* Sr8Sb5Br (I-4): r2SCAN+rVV10 calculated band-gap energy 1.38 eV
* monoclinic Hf5ScN4 (C2/m): r2SCAN compression modulus 202 GPa
* Hf3Pt2CuInGe2 (P3m1): HSE06 calculated band-gap energy 0.88 eV
* rhombohedral IrSbO3 (R-3), Sn atom occupying a Sb lattice site (Sn_Sb): the study of a defect (r2SCAN+rVV10, against HSE06's band edges) defect formation energy E_f (E_F at midgap, most favorable chemical potentials) 0.73 eV